Within r²SCAN, the (105) surface of Ta3Mo4 (I4/mmm) is found to have a surface formation energy of 3.2 J m⁻².
Sr₁₆YSc₁₅O₄₀ (Cm, no. 8) was studied in r²SCAN, where its E_f equals -3.4 eV atom⁻¹.
Bi₃InSe₆ (R3m, no. 160) was studied in vdW-DF-cx, where its net magnetization equals 0.0 μB/atom.
Within r2SCAN+rVV10, SrGa₂Sb₂O₇ (R32, no. 155) is found to have an atomic volume of 17 Å^3/atom.
The (103) face of InSb₂Se (P4/mmm, no. 123) was studied in r2SCAN+rVV10, where its surface formation energy equals 0.5 J m⁻².
The (110) face of Ca₂Pd₂Pt₂P₃ (I4̄m2, no. 119) was studied in r²SCAN, where its vacuum work function equals 4.1 eV.
The (100) surface of rock-salt LaAs (Fm-3m) was studied in r²SCAN, where its r2SCAN energy change on adsorption of NH₃ without dissociation equals -0.72 eV.
Cu₆InGe (Pmm2, no. 25) was studied in PBEsol, where its net magnetization equals 0.0 μB/atom.